Computed values

monoclinic O14P4Sn3 (P2_1/c), at 600 K by r2SCAN => single-grain lattice thermal conductivity κ_l (a axis, 100 nm grain) 0.86 W/m·K, κ_L along b in a single 100 nm grain 0.79 W/m·K, lattice contribution to the thermal conductivity along c within one grain of size 100 nm 0.88 W/m·K
MnO7Si2Sr2 melilite by HSE06 => electronic dielectric constant 2.75, refractive index 1.66, birefringence 0.019, normal-incidence reflectance below the band gap 0.061, electronic polarizability volume 15.0 Å³ per formula unit